Calculated properties

Crystal  Case  Theory  Remark  Result
SiH2OH* → SiH2* + OH* on Mo(110)  -  rev-vdW-DF2  -  O-Si bond length in the transition state (breaking bond) 2.54 Å; rigid-slab imaginary frequency at the first-order saddle point, given as a positive number 119 cm⁻¹; q_Bader(ads) at the TS -0.82 e; ZPE correction to E_a,fwd -0.01 eV
the reaction SiH2OC(CH3)(CHC(CH3)(O))* → acac* + SiH2* on Ni(111)  acac: acetylacetonate  rev-vdW-DF2  the saddle has no imaginary mode on a rigid slab  O-Si bond length in the transition state (breaking bond) 2.52 Å; q_Bader(ads) at the TS -0.48 e; ZPE correction to E_a,fwd -0.04 eV